Simulation summary

formula & space group & theory & result \\
\hline
Sr$_{2}$Pd$_{3}$AuGa$_{4}$ & P$\bar{4}$m2, #115 & DFT-r2SCAN & ħω_p 4.81 eV; rms electron group velocity at E$_{F}$ 6.15 ×10⁵ m/s; interconnect figure of merit ρλ 13.7 ×10⁻¹⁶ Ω m²; smallest intraband plasma frequency 3.79 eV; maximum plasma energy ħω_p 5.24 eV; ρλ product along the best axis 11.2 ×10⁻¹⁶ Ω m² \\
Mg$_{5}$Au$_{4}$Al$_{4}$ & I4/m, #87 & DFT-r2SCAN & K$_{0}$ 84 GPa \\
HgGe$_{4}$I$_{8}$ & C2/m, #12 & r2SCAN+rVV10 & Hg 5d electron count per atom (filled states) 10; normalized first moment of the occupied Hg 5d projected density of states about the VBM -4.81 eV; Ge 4s electron count per atom (filled states) 2.0; normalized first moment of the occupied Ge 4s projected density of states about the VBM -6.90 eV; Ge 4p electron count per atom (filled states) 1.9; I 5p electron count per atom (filled states) 5.1 \\
Cs$_{6}$PbSe$_{4}$ & P6$_{3}$mc, #186 & r2SCAN+rVV10 & heat of formation -1.2 eV atom⁻¹ \\
Y2Ir5InB2 & P4/mbm & DFT-r2SCAN & N(E$_{F}$) with SOC 0.23 per eV per atom \\
Ca$_{2}$Ni$_{4}$AlP$_{3}$ & P$\bar{4}$m2, #115 & DFT-r2SCAN & L* (CIELAB colour) 73; CIE a* 2; CIELAB b* 11; C*$_{ab}$ 11 \\
Ba$_{2}$NiRhSn$_{4}$ & Amm2, #38 & DFT-r2SCAN & Bader volume averaged over Ba sites 28.3 Å³; Bader volume averaged over Ni sites 17.7 Å³; Bader volume averaged over Rh sites 23.1 Å³; Bader volume averaged over Sn sites 28.5 Å³ \\
Sr12Zn2Co6O25 & C2/m & r2SCAN+U & E$_{hull}$ 27 meV per atom; density 5.39 g/cm3 \\